DFT results

tolovkite (IrSbS) by PBE0 → calculated band gap 2.86 eV